r2SCAN+rVV10 gives ThTeCl2 [Cmc21, #36] a net spin moment of 0.00 Bohr magnetons per atom.